DFT results

[optB88-vdW//PBE0-D3(BJ)] gas-phase reaction Mo((CH3)3CN)2(N(CH3)2)2 → Mo((CH3)3CN)2(CH3NCH2) + HN(CH3)2 (remark: the same calculation in ωB97M-V missed its lab check on main-group barriers; the saddle lies below the separated products): single-step activation enthalpy at 298 K = 159.0 kJ/mol
[ωB97M-V//ωB97X-D3(BJ)] gas-phase dissociative ionization e⁻ + SiPhF2 → SiPhF + F⁺ + 2 e⁻ (remark: not checked against measurements): thermodynamic threshold (T = 0 K) = 22.31 eV
[ωB97M-V//ωB97X-D3(BJ)] gas-phase electron-impact dissociative ionization RhHCl + e⁻ → Cl⁺ + RhH + 2e⁻ (remark: not checked against measurements): thermodynamic threshold (T = 0 K) = 16.19 eV
[r2SCAN with a full core hole] a-In-Zn-O (cation ratio In:Zn = 1:3), O atom (of a hydroxyl; neighbours Zn at 2.05 Å (which has 4 O), Zn at 2.09 Å (4 O), Zn at 2.13 Å (5 O); H at 0.968 Å; 0.97 Å from the defect) at interstitial H (charge +1; as a hydroxyl; nearest metals Zn at 2.3 Å, Zn at 2.4 Å, Zn at 2.5 Å, Zn at 2.6 Å and Zn at 2.7 Å) (remark: such values missed their lab check; a learned potential made the glass): O K-edge XANES onset shift (same atom, with defect minus without) = 1.56 eV, centre-of-gravity shift of the O K-edge absorption spectrum with respect to the same atom in the defect-free cell = 0.65 eV
[LDA on r2SCAN+rVV10 geometries] free-standing (011) slab of polar orthorhombic (Pca21) HfO2 with 4 cation layers, polar axis c, with 1 × (OH⁻ added on the positive face and H⁺ added on the negative face) per 37 Å² cell (remark: not checked against measurements; sensitive to the arrangement of H): vacuum level on the side the polarization points toward minus that on the opposite side = 0.99 eV
[HSE06-D3(BJ)//r2SCAN+rVV10] hydroxylated m-ZrO2(-111) with 4.5 bridging OH/nm², full inhibitor layer of bis(dimethylamino)dimethylsilane (bound by SiMe2(NMe2)2 + H* → SiC4H12N* + C2H7N), 1.33 nm² cell, 2.3 molecules per nm² (remark: r2SCAN+rVV10 missed its lab check on layers' densities and losses): average ΔE of reaction per molecule = -1.82 eV, adsorption reaction energy of the weakest-bound molecule in the layer (negative = exothermic) = -1.66 eV
[ωB97M-V//ωB97X-D3(BJ)] post-reactive complex for Co(CH2CHCH2)(CO)3 + AlH3 → CoH(CO)3 + AlH2(CH2CHCH2) (ligand exchange, gas phase), singlet (remark: not checked against measurements): H_rel (298 K, separated reactants as zero) = -103.9 kJ/mol
[PBEsol on r2SCAN+rVV10 geometries] short-circuited CoSi2(111)/wz-Al0.75Sc0.25N(0001)/CoSi2(111) heterostructure with each electrode terminated by its Si plane, 8 cation planes thick, ordered alloy with zigzag chains of the rarer cation, fluorite-type CoSi2 strained to fit the film, abrupt single-domain model (remark: not checked against measurements; an electrode reconstructed): out-of-plane electric field in the film (negative when opposite to the polarization) = 2.4 MV/cm
[HSE06 on r2SCAN geometries] one Mo interstitial in organosilicate glass (SiCOH) with one CH3 per Si, charge +2, Fermi level at mid-gap, mean over cells' lowest sites (remark: not checked against measurements; the glass is a bond-switching model): solution energy relative to a free Mo atom = 0.10 eV
[r2SCAN+rVV10] monoclinic (P21/c) ZrO2 with Ga on 6.25% of the cation sites and compensating vacancies on 1.56% of the O sites, clamped to the polar phase's (111) plane at +3% biaxial strain, in its own lowest orientation, one quasi-random Zr30Ga2O63 cell: CN_eff(Ga) = 5.1, mean bond length at Ga sites = 1.993 Å, CN_eff(Zr) = 6.6, mean bond length at Zr sites = 2.138 Å, CN_eff(O) = 3.3, mean bond length at O sites = 2.127 Å
[r2SCAN+rVV10] orthorhombic Pca2₁ ZrO2 with Ce on 6.25% of cation sites, the dopants ordered in consecutive neighbouring cation planes perpendicular to the polar phase's b axis, stress-free, Zr30Ce2O64 cell, single domain, axis 1 the long one and 3 along the polarization as counted from fluorite: frozen-ion piezoelectric stress coefficient e33 = 0.66 C/m2, ion-relaxation contribution to e33 = -2.54 C/m2, clamped-ion component C33 of the elastic tensor = 415 GPa
[rev-vdW-DF2//r2SCAN+rVV10] W native oxide, modeled as a-WO3 with 4.1 OH/nm², reaction O-H* + Hf(NMe2)4 → O-Hf(NMe2)3* + HNMe2 (Hf(NMe2)4 = tetrakis(dimethylamido)hafnium) at a full inhibitor layer of bis(dimethylamino)dimethylsilane (bound by SiMe2(NMe2)2 + 2 H* → SiC4H13N* + C2H7N; 2.0 per nm²), less one molecule per cell,, 1.46 nm² cell (remark: not checked against measurements; from a constrained structure, not a true saddle; one patch of a glass that a learned potential made; the true top may be higher): apparent barrier (transition state vs. separated reactants) = 0.25 eV, energy barrier with respect to the adsorbed state = 1.08 eV, ΔE_TS = E_TS(with inhibitor) − E_TS(without inhibitor), best site on each surface = 1.35 eV
[r2SCAN+rVV10//rev-vdW-DF2] CH3CH2CH2(a) → CH3CHCH2(a) + H(a) on the Ru(10-15) facet (remark: the same calculation in rev-vdW-DF2 missed its lab check): transition-state energy relative to the adsorbed reactant = 0.06 eV
[r2SCAN+rVV10] polar orthorhombic (Pca21) ZrO2 with Ca on 9.38% of the cation sites and compensating vacancies on 4.69% of the O sites, stress-free, one quasi-random Zr29Ca3O61 cell, single domain, axis 1 the long one and 3 along the polarization as counted from fluorite (remark: not checked against measurements; the polar phase is strongly distorted; functionals disagree widely): piezoelectric tensor element e33 = -0.80 C/m2
[RPBE//rev-vdW-DF2] the reaction Al(CH3)2BrCl* + TiBr3* → Ti(CH3)Br3* + Al(CH3)BrCl* on Al-terminated Al3Ti(110) (remark: the program warned about an electronic state; the saddle is only one stage's, and another may be higher; DFT didn't follow the whole path): activation energy relative to the separately adsorbed reactants = 1.15 eV
[r2SCAN] PtIn2 in Fm-3m (remark: not checked against measurements): ρ₀λ figure of merit in the constant-mean-free-path approximation = 9.51 ×10⁻¹⁶ Ω m²
[r2SCAN+rVV10] w-GaN with 2.08% As on the anion sublattice, stress-free, Ga48N47As cell: ρ = 6.145 g/cm³, effective polar phonon wavenumber perpendicular to c = 549 cm^-1, ω_eff,∥ of the polar phonons (∥ c) = 526 cm^-1
[rev-vdW-DF2] the reaction cyclo[CH(SiH3)CHCHCHCH]* → cyclo[CH(SiH2)CHCHCHCH]* + H* on Ru/Si-terminated CsCl-type RuSi(110) (remark: this method missed its lab check; it probably has a faster way to split): transition-state energy relative to the adsorbed reactant = 0.27 eV, E_a,app (from the gas-phase reactant) = -2.20 eV
[TASK on r2SCAN+rVV10 geometries] wurtzite AlN(0001) capacitor with Hf(0001) electrodes under short-circuit boundary conditions, 8 cation planes thick, hcp Hf strained to fit the film, single domain (remark: the same calculation in HSE06 missed its lab check; an interface reacted): n-type Schottky barrier with polarisation pointing away from the interface = 3.13 eV, electron Schottky barrier height with polarization pointing toward the interface = 3.57 eV, hole barrier Φ_h at the interface with negative bound polarization charge = 2.89 eV, p-type SBH (polarization into the interface) = 2.45 eV
[LAK on r2SCAN geometries] reduced-density amorphous InGaZnO4 (ρ = 4.75 g cm⁻³), H atom (neighbours In at 1.85 Å (which has 4 O), In at 2.04 Å (5 O); nearest O at 2.77 and 2.81 Å) at an O vacancy holding one H (charge -1; as H on metal; the missing O was bonded to 2 In and 1 Ga; nearest metals Ga at 1.9 Å, In at 2.0 Å, In at 2.2 Å, Zn at 3.3 Å and Zn at 3.4 Å) (remark: such values missed their lab check, which had only other elements; a learned potential made the glass; the structure isn't a minimum in HSE06; metals trap two of the electrons, and in HSE06 such forms are almost never as stable as charge +1): ²H quadrupolar coupling constant (C_Q) = 0.054 MHz, quadrupolar asymmetry parameter η_Q = 0.23
[ωB97M-V without VV10//ωB97X-D3(BJ)] gaseous Rh(PF3), name: (trifluorophosphine)rhodium: molecular dipole moment = 3.79 D
[PBEsol on HSE06 geometries] beta-Si3N4, C interstitial, charge -1, spin 1/2, about Cs symmetry, nucleus: Si with 3 N at 1.72 to 1.74 Å and 1 C at 1.85 Å, 2.52 Å from the atom with the most spin, mean of 2 alike: integrated spin magnetization in the atom's Voronoi volume = 0.033 electrons
[rev-vdW-DF2] β-PdCl2 (remark: not checked against measurements; counts from a falsely ferromagnetic state of an element; has imaginary modes): ΔH_f = -0.6 eV/atom [observed: PdCl2 (phase not stated): formation enthalpy = -172 kJ/mol, or -0.594 eV/atom]
[RPBE on PBEsol geometries] Al in Fm-3m, Ta on Al's site at the 1/2⟨110⟩ edge dislocation, Burgers vector 1/2⟨110⟩, line along ⟨112⟩, glide plane (111), one defect per 9.8 Å of line (remark: the same calculation in r2SCAN missed its lab check; only the best place tried, as it's hardly bound or is repelled): dislocation binding energy E_b (E_b > 0 means attraction) = -0.04 eV